DFT results

Formula  Space group  System  Functional  Remark  Result
B2Pd3  R-3c  -  HISS+SOC  -  N(E) within ~0.2 eV of EF 0.124 states/eV per atom
CuV3  Cmmm  at a pressure of 5 GPa  HSEsol  -  N(E) within ~0.2 eV of EF 0.610 states/eV per atom; ⟨vF⟩ 4.546 10⁵ m/s
AuBa2Ca  P4/mmm  -  WC  -  N(E) within ~0.2 eV of EF 1.103 states/eV per atom; ⟨vF⟩ 3.122 10⁵ m/s
V2NiSi  P4/mmm  -  rev-vdW-DF2  -  N(E) within ~0.2 eV of EF 0.893 states/eV per atom; ⟨vF⟩ 2.858 10⁵ m/s
TaGe  I41md  -  DFT-PBEsol  -  N(E) within ~0.2 eV of EF 0.864 states/eV per atom; ⟨vF⟩ 2.308 10⁵ m/s
Cu2GaTi  P4/mmm  -  DFT-r2SCAN  -  N(E) within ~0.2 eV of EF 0.923 states/eV per atom; ⟨vF⟩ 3.395 10⁵ m/s; isotropically averaged Drude plasma energy 5.110 eV; intraband plasma frequency ωp (E ∥ ab) 4.361 eV; Drude ħω_p (c-axis component) 6.348 eV; directionally averaged resistivity–mean free path product 7.519 10⁻¹⁶ Ω m²
BaPdZn2  R-3m  -  DFT-HSE06  -  N(E) within ~0.2 eV of EF 0.522 states/eV per atom; ⟨vF⟩ 5.823 10⁵ m/s
AgNb8  I4/mmm  +1% (001) biaxial strain  MVS  -  N(E) within ~0.2 eV of EF 0.942 states/eV per atom
AuNb7  P4/mmm  at a pressure of 8 GPa  rev-vdW-DF2  -  N(E) within ~0.2 eV of EF 0.882 states/eV per atom
CdI2-type titanium(IV) telluride  -  -  rev-vdW-DF2  -  N(E) within ~0.2 eV of EF 0.503 states/eV per atom; ⟨vF⟩ 4.099 10⁵ m/s
HfZn  P4/nmm  -  HISS  -  N(E) within ~0.2 eV of EF 0.422 states/eV per atom; ⟨vF⟩ 5.241 10⁵ m/s
AuCaSi3  I4mm  using the CaCuSi3 cell parameters  DFT-PBEsol  -  N(E) within ~0.2 eV of EF 0.239 states/eV per atom; isotropically averaged Drude plasma energy 5.591 eV; intraband plasma frequency ωp (E ∥ ab) 6.459 eV; directionally averaged resistivity–mean free path product 15.37 10⁻¹⁶ Ω m²; basal-plane ρλ 11.90 10⁻¹⁶ Ω m²
MgPd2Pt2  Immm  -  DFT-HSE06  -  N(E) within ~0.2 eV of EF 0.489 states/eV per atom
AsCu3Se4  I-42m  +0.8% [001] uniaxial strain  DFT-r2SCAN  -  N(E) within ~0.2 eV of EF 0.263 states/eV per atom
Si2Sn  Imma  -0.75% (001) biaxial strain  MS-B86bl  -  N(E) within ~0.2 eV of EF 0.105 states/eV per atom
MnOsAl  P4/nmm  +2% uniaxial strain along [100], other dimensions held  LDA (VWN)  -  N(E) within ~0.2 eV of EF 0.939 states/eV per atom
Pb6PdPtSr2  Amm2  -  DFT-r2SCAN  -  N(E) within ~0.2 eV of EF 0.387 states/eV per atom
N4NbRu2Ta  P3m1  using the Ti2TaNbN4 cell parameters  DFT-r2SCAN  -  N(E) within ~0.2 eV of EF 0.479 states/eV per atom
Ir2Sc3Zn  P4/mmm  -  DFT-PBEsol  doubtful  N(E) within ~0.2 eV of EF 0.339 states/eV per atom
CaNiN  P42/mmc  -  optB86b-vdW  -  N(E) within ~0.2 eV of EF 0.487 states/eV per atom
Ag2As3CuSr3  R32  under biaxial strain of -3% in the (10-10) plane, other dimensions fixed  DFT-HSE06  -  N(E) within ~0.2 eV of EF 0.060 states/eV per atom; elastic strain energy 18.89 meV atom⁻¹; ⟨σ∥⟩ (tension positive) -4.422 GPa
AlGeSi2  Cm  using the Si2GeSn cell parameters  DFT (LDA)  -  N(E) within ~0.2 eV of EF 0.376 states/eV per atom; ⟨vF⟩ 7.864 10⁵ m/s
FeMn5  P-62m  sheared by +1.12% between the [11-20] and [1-100] axes  DFT-r2SCAN  -  N(E) within ~0.2 eV of EF 1.194 states/eV per atom; elastic strain energy 0.499 meV atom⁻¹; shear stress σs 1.348 GPa
Rh3Ti  Pm-3m  +3% [111] uniaxial strain, lateral dimensions fixed  LDA (VWN)  -  N(E) within ~0.2 eV of EF 0.986 states/eV per atom; ⟨vF⟩ 3.855 10⁵ m/s